[r2SCAN+rVV10] Mn2InCrS6 (space group C2/m): largest site-resolved magnetic moment = 3.59 μB, saturation magnetization = 0.00 T, unsigned degree of spin polarisation at EF = 0.00 %, energy of the lowest non-ferromagnetic order relative to the ferromagnetic state = -14.9 meV per magnetic atom
[r2SCAN] Mn2Co3NiSi3 (space group P63/mcm, no. 193): largest site-resolved magnetic moment = 3.08 μB, saturation magnetization = 0.00 T, unsigned degree of spin polarisation at EF = 0.00 %, energy of the lowest non-ferromagnetic order relative to the ferromagnetic state = -54 meV per magnetic atom
[r2SCAN+U] BaLa2MnO6 (space group Cmc21, no. 36): largest site-resolved magnetic moment = 2.55 μB, saturation magnetization = 0.00 T, energy of the lowest non-ferromagnetic order relative to the ferromagnetic state = -8 meV per magnetic atom
[r2SCAN] FeTa3N6 (space group Amm2): largest site-resolved magnetic moment = 0.98 μB, saturation magnetization = 0.00 T, energy of the lowest non-ferromagnetic order relative to the ferromagnetic state = -4 meV per magnetic atom
[r2SCAN] Mn2FeCo (space group P4/nmm, no. 129): largest site-resolved magnetic moment = 3.40 μB, saturation magnetization = 0.00 T, unsigned degree of spin polarisation at EF = 0.00 %, energy of the lowest non-ferromagnetic order relative to the ferromagnetic state = -98 meV per magnetic atom
[r2SCAN+rVV10] NbFeNiAs (space group Pnma, no. 62): largest site-resolved magnetic moment = 2.59 μB, saturation magnetization = 0.00 T, unsigned degree of spin polarisation at EF = 0.00 %, energy of the lowest non-ferromagnetic order relative to the ferromagnetic state = -9 meV per magnetic atom
[r2SCAN] BaFe2TeO6 (space group Cmc21, no. 36): largest site-resolved magnetic moment = 3.58 μB, saturation magnetization = 0.00 T, energy of the lowest non-ferromagnetic order relative to the ferromagnetic state = -290 meV per magnetic atom
[r2SCAN+rVV10] GaCrMoTe4 (space group R3m, no. 160) (remark: the magnetic order is undecided): largest site-resolved magnetic moment = 3.45 μB, saturation magnetization = 0.20 T, unsigned degree of spin polarisation at EF = 93 %, energy of the lowest non-ferromagnetic order relative to the ferromagnetic state = 1 meV per magnetic atom